Calculated properties

| Formula | Space group | Theory | dNN(Y–S) [Å] | dNN(Y–Pd) [Å] |
|---|---|---|---|---|
| Y₅PdS₄ | C2/m | r²SCAN | 2.75 | 2.79 |